Computed values

ZrTi3Co2Ge2 (zirconium titanium cobalt germanide) (#6) / PBEsol (remark: doubtful: the cell and its end members may not have kept one structure) / energy relative to the composition-weighted average of Zr2CoGe and Ti2CoGe in their Pmc21 forms: -3.499 meV per atom
ZrTiCoGe (zirconium titanium cobalt germanide) (#26) / PET-OMat-S (machine-learned potential) (remark: doubtful: the cell and its end members may not have kept one structure) / energy relative to the composition-weighted average of Zr2CoGe and Ti2CoGe in their Pmc21 forms: 21.08 meV per atom